First-principles data

r²SCAN predicts that the (100) surface of MnNi3Ga [Immm] has a surface energy per unit area of 1.9 J/m².
r²SCAN gives the (111) surface of LiLa4NiO8 [Cmmm] a surface energy per unit area of 1.1 J/m².
r²SCAN+rVV10 gives a (100)-oriented Cd₂ZnSe₃ surface [Cmc2₁] a surface energy per unit area of 0.5 J/m².
r²SCAN predicts that the (010) surface of KTlSiSe3 [C2/m] has a surface energy per unit area of 0.1 J/m².